DFT results

Q: What does PBE0-D3(BJ) give for the gas-phase reaction WCl5(NEtMe) → WCl5 + NEtMe?
A: The r(W-N), leaving ligand, reactant geometry is 1.932 Å, the Wiberg-Mayer bond order to the leaving group (total) is 1.13, the relaxed force constant of the bond that breaks is 373 N/m, the net Bader charge on the leaving group in the reactant is -0.15 e and the electronic dissociation energy with fragments kept at their geometries in the reactant is 337 kJ/mol.